Computed values

* La4Ag3Sb8 (space group I-42m): r2SCAN+rVV10 mean La Bader volume 23.0 Å3, mean Ag Bader volume 20.9 Å3, mean Sb Bader volume 32.5 Å3
* Cs3NbOS3 (space group R3m): r2SCAN+rVV10 mean Cs Bader volume 37.8 Å3, mean Nb Bader volume 14.0 Å3, mean O Bader volume 18.4 Å3, mean S Bader volume 38.1 Å3
* Mg6RhBi2 (space group Immm): r2SCAN+rVV10 mean Mg Bader volume 8.5 Å3, mean Rh Bader volume 58.2 Å3, mean Bi Bader volume 57.8 Å3
* CaY2Au2 (space group P4/mbm): r2SCAN mean Ca Bader volume 16.8 Å3, mean Y Bader volume 18.2 Å3, mean Au Bader volume 37.9 Å3
* Mn2Pu3N6 (space group I4/mmm): r2SCAN mean Mn Bader volume 7.9 Å3, mean Pu Bader volume 16.4 Å3, mean N Bader volume 11.3 Å3
* C17H14O2 (space group Cc): r2SCAN+rVV10 mean C Bader volume 10.7 Å3, mean H Bader volume 5.9 Å3, mean O Bader volume 17.9 Å3
* BaPtZn2Ga (space group Imm2): r2SCAN mean Ba Bader volume 25.2 Å3, mean Pt Bader volume 27.3 Å3, mean Zn Bader volume 18.2 Å3, mean Ga Bader volume 18.8 Å3
* Y2SnN (space group P63/mmc): r2SCAN mean Y Bader volume 15.6 Å3, mean Sn Bader volume 35.2 Å3, mean N Bader volume 16.7 Å3
* Pd6AuSn (space group C2/m): r2SCAN mean Pd Bader volume 15.5 Å3, mean Au Bader volume 17.5 Å3, mean Sn Bader volume 15.2 Å3
* Tl2F5 (space group C2/c): r2SCAN mean Tl Bader volume 15.9 Å3, mean F Bader volume 13.1 Å3
* ScHf4N5 (space group I4/m): r2SCAN mean Sc Bader volume 8.8 Å3, mean Hf Bader volume 11.1 Å3, mean N Bader volume 12.4 Å3
* MgRu2Al10 (space group Cmcm): r2SCAN mean Mg Bader volume 6.6 Å3, mean Ru Bader volume 39.9 Å3, mean Al Bader volume 12.0 Å3